Computed values

Calculations on a (110)-oriented Ti5Re3Ru surface [I4mm] with PET-MAD yield an E_ads(CH4, molecular) (MLIP energies and geometries) of -0.29 eV.

With PET-MAD, we obtain for a (01-12)-oriented CuZn32Se32 surface [R3m] an E_ads(CH4, molecular) (MLIP energies and geometries) of -0.29 eV.

Calculations on a (100)-oriented Li2ZnNi3O8 surface [P213] with PET-MAD yield an E_ads(CH4, molecular) (MLIP energies and geometries) of -0.18 eV.

Calculations on the (101) surface of Ru2AsP [P21/m] with PET-MAD yield an E_ads(CH4, molecular) (MLIP energies and geometries) of -0.20 eV.